Calculated properties

Q: What does ωB97X-D3(BJ) give for gaseous In(NH2)(NHtBu)2⁻ (doublet, anion of: amidobis(tert-butylamido)indium)?
A: The lowest Hirshfeld spin population on one tert-butylamido ligand is 0.10 and the highest Hirshfeld spin population on one tert-butylamido ligand is 0.13.